W₂Rh₄Pt₃ (space group C2/m); DFT-r2SCAN; imaginary part of the interband dielectric function at 0.5 eV: 162; imaginary part of the interband dielectric function at 0.75 eV: 90; imaginary part of the interband dielectric function at 1 eV: 64; imaginary part of the interband dielectric function at 1.25 eV: 49; imaginary part of the interband dielectric function at 1.5 eV: 47; imaginary part of the interband dielectric function at 2 eV: 37
Nd2Zn17 (space group R-3m); DFT-r2SCAN; average imaginary part of the interband relative permittivity (800–2500 nm): 46
BiMnRuO₆ (space group P4₂nm); r²SCAN+U; formation energy per atom: -1.39 eV per atom
Ba₈Pt₄Au (space group Cm); DFT-r2SCAN; N(E_F) with SOC: 0.48 per eV per atom
ZrTa₂Nb₆ (space group C2/m); DFT-r2SCAN; distance between nearest niobium atoms: 2.77 Å; Ta–Nb nearest-neighbor distance: 2.84 Å; Zr–Nb nearest-neighbor distance: 2.92 Å
Sr₃O₂Cl₂ (space group C2/m); DFT-HSE06; theoretical direct band gap: 4.35 eV; theoretical E_g^SOC: 4.30 eV
Cs₂TcICl₅ (space group I4mm); r²SCAN+rVV10 shifted to the HSE06 gap; ordinary refractive index at 589 nm: 2.03; RI at 589 nm (along c): 2.21
CaY2Sn2 (space group P4/mbm); DFT-r2SCAN; electronic DOS at the Fermi energy: 0.39 per eV per atom
Tl2UTe3 (space group C2/m); r²SCAN+rVV10; average Bader volume per Tl atom: 32.1 Å³; average Bader volume per U atom: 23.5 Å³; average Bader volume per Te atom: 42.0 Å³
Ba₂ZrTe₄ (space group P2₁/m); r²SCAN+rVV10; calculated density: 5.22 g/cm3
C₄H₈Cl₂NpO₃ (space group C2/c); r²SCAN+rVV10; average net Bader charge per Np atom: 2.77 e; average net Bader charge per H atom: 0.05 e; average net Bader charge per C atom: 0.20 e; average net Bader charge per O atom: -0.92 e; average net Bader charge per Cl atom: -0.61 e
Rb₂ZrBr₄Cl₂ (space group I4/mmm); r²SCAN+rVV10; formation energy per atom: -2.02 eV per atom